[r2SCAN+rVV10] Q³ α-cristobalite SiO₂(101) surface (4.9 SiOH nm⁻²), band of the Ge-O stretch of OH bonded to Ge (mixed with the torsion of OH bonded to Ge; one mode per cell) at the reacting site after the step Ge-O-H* + HfCl4 → Ge-O-HfCl3* + HCl (earlier: GeCl4 binds at O-H and loses Cl as HCl, then H2O replaces the grafted group's Cl with OH, releasing HCl (three times)), lateral cell size 1.6 nm² (remark: such values missed their lab check in r2SCAN+rVV10; the product may have lower forms; less sure, as it couples to atoms that were held): harmonic wavenumber = 760 cm-1